Calculated properties

We ran r2SCAN+rVV10 on Sr8P5F in P1 and found that its bulk modulus is 35 GPa.

We ran r2SCAN meta-GGA on NbW2MoB4 in Amm2 and found that its net moment is 0.00 μB per atom.